DFT results

formula	system	method	remark	solution energy relative to bulk Rh [eV]	dissolution energy with respect to a free Rh atom [eV]
an extra Rh atom in amorphous Zn2SiO4	charge +1, Fermi level at mid-gap, mean over cells' lowest sites	r2SCAN	not checked against measurements; a learned potential made the glass	1.63	-3.77